Simulation summary

Q: What does DFT (r2SCAN) give for GaNb2Ni3(11-20) surface (space group P6_3/mmc) (slab: large)?
A: The Ead of F using r²SCAN is -1.722 eV.